Computed values

Calculations on the reaction O-H* + Ru(EtCp)2 → O-Ru(EtCp)* + EtCpH (Ru(EtCp)2 = bis(ethylcyclopentadienyl)ruthenium) at a full inhibitor layer of butanoic acid (bound by nPrCOOH + OH* → C4H7O2* + H2O; 3.4 per nm²), less one molecule per cell, on amorphous SiO2 surface bearing 4.1 OH groups per nm² (1.45 nm² supercell, gas pressure 10 Pa) with transition-state theory on HSE06-D3(BJ)//r²SCAN+rVV10 (remark: not checked against measurements; an unconfirmed saddle; one patch of a glass that a learned potential made; the separated products may be too high; the slab has a lower form; with estimated vibrations) yield a log10(r_net / s⁻¹) per site at 150 °C, competing reactions neglected of -20.7, a log10(r_net / s⁻¹) per site at 250 °C, competing reactions neglected of -17.4 and a log10(r_net / s⁻¹) per site at 350 °C, competing reactions neglected of -15.1.
With transition-state theory on rev-vdW-DF2//r²SCAN+rVV10, we obtain for the reaction O-H* + MoCl5 → O-MoCl4* + HCl at a full inhibitor layer of acetic acid (bound by AcOH + OH* → C2H3O2* + H2O; 5.4 per nm²) on amorphous Al2O3 surface bearing 7.2 OH groups per nm² (1.11 nm² supercell, gas pressure 10 Pa) (remark: not checked against measurements; a higher saddle may lie on the way; a product has no bond to the surface, and might desorb; a surface atom is drawn up, over an unknown barrier; an unconfirmed saddle; one patch of a glass that a learned potential made; other bonds change too; the reference layer relaxed to a lower form; the slab has a lower form; with estimated vibrations) a log10(r_net / s⁻¹) per site at 250 °C, competing reactions neglected of -20.1, a log10(r_net / s⁻¹) per site at 400 °C, competing reactions neglected of -16.2 and a log10(r_net / s⁻¹) per site at 550 °C, competing reactions neglected of -13.7.